formula	symmetry	method	net magnetic moment [μB per atom]
Bi2O2(SO4)	C2/c	r²SCAN+rVV10	0.0